First-principles data

crystal	symmetry	system	functional	result
trigonal NaLiMgS2	No. 156	-	HSE06 hybrid DFT	calculated least direct gap 3.98 eV
orthorhombic ZrRh4Ir	No. 65	-	r2SCAN meta-GGA	bulk modulus 254 GPa
tetragonal Sc4N	No. 123	-	r2SCAN meta-GGA	volume 19.3 Å³ per atom
tetragonal TiPd5Se	No. 123	-	r2SCAN meta-GGA	calculated band gap 0.00 eV
rhombohedral LaTi4Pd2	No. 166	-	r2SCAN meta-GGA	density 6.44 g/cm³; energy above competing phases 124 meV/atom; cohesive energy 4.72 eV/atom; states at Fermi level 0.86 per eV per atom
rhombohedral Co3Cu5	No. 166	double counting: fixed, bands: r2scan, kelvin: 600	r2SCAN+DMFT at 600 K with a fixed double counting, paramagnetic	paramagnet's gap by DMFT 0.0 eV; paramagnet's largest lasting local moment along one axis by DMFT 0.74 μB; largest instantaneous local moment along one axis by DMFT 1.54 μB
monoclinic LiInI4(110) surface	No. 14	-	r2SCAN+rVV10	surface energy 0.14 J/m²
tetragonal In2WO5(O2)	No. 129	-	r2SCAN+rVV10	volume 11.1 Å³ per atom
monoclinic BiPa2S6(100) surface	No. 12	-	r2SCAN+rVV10	ionization potential 4.90 eV
tetragonal PtWSe4	No. 132	-	r2SCAN+rVV10	calculated least direct gap 1.11 eV
Li3Mo4O5N3	P63mc	-	r2SCANh	formation energy -1.61 eV per atom
monoclinic Pd2HfTaSe6	No. 12	-	r2SCAN+rVV10	volume 22.8 Å³ per atom
MgZn2P2	P-3m1	-	r2SCAN meta-GGA	formation energy -0.48 eV per atom
triclinic ZnMnCrTe3	No. 1	-	r2SCAN+rVV10	formation energy -0.38 eV per atom
TaNb7Mn16Sn8	Fm-3m	double counting: fixed, bands: r2scan, kelvin: 600	r2SCAN+DMFT at 600 K with a fixed double counting, paramagnetic	paramagnet's gap by DMFT 0.0 eV; paramagnet's largest lasting local moment along one axis by DMFT 0.98 μB; largest instantaneous local moment along one axis by DMFT 2.22 μB
hexagonal LaPtAl	No. 187	-	r2SCAN meta-GGA	density 8.55 g/cm³; energy above competing phases 92 meV/atom; cohesive energy 5.43 eV/atom; states at Fermi level 0.68 per eV per atom